According to HISS, silicon on the gallium site near the interface of a-HfO$_{2}$ on a-InGa$_{3}$Zn$_{2}$O$_{8}$ (a-InGa$_{3}$Zn$_{2}$O$_{8}$ side of interface 1, d = 3.0 Å) (remark: one site in one model; shallow levels aren't counted) has a stable charge across the gap of amorphous InGa3Zn2O8 of 1 e.